DFT results

a-Ga-Zn-O (cation ratio Ga:Zn = 1:5), Zn atom (bonded to 4 O at 1.91 to 2.30 Å), defect-free, quenched sample 7 by r2SCAN (remark: such values missed their lab check; a learned potential made the glass) -> quadrupole coupling C_Q of ⁶⁷Zn 27.4 MHz, field-gradient asymmetry η 0.79